DFT results

interstitial B atom beneath the Rh(110) surface, 1.6 B atoms/nm², most stable site up to 2.15 Å deep; RPBE on rescaled rev-vdW-DF2 geometries (remark: the same calculation in rev-vdW-DF2 missed its lab check on pure metals; a host atom moved far off its site); formation energy of absorbed B from gas-phase BH₃ with 3/2 H₂(g) as by-product (negative means exothermic): -1.17 eV; ΔE vs. B(ads): 0.38 eV
subsurface interstitial Si under the ferromagnetic Ni(100) surface, 1.8 Si atoms/nm², most stable site 2.15 to 4.3 Å deep; BEEF-vdW on rescaled rev-vdW-DF2 geometries (remark: the same calculation in rev-vdW-DF2 missed its lab check on pure metals; metastable, as a structure with a displaced host atom lies over 1 eV lower); absorption energy (Si taken from solid Si, negative if exothermic): 1.81 eV; ΔE vs. Si(ads): 2.86 eV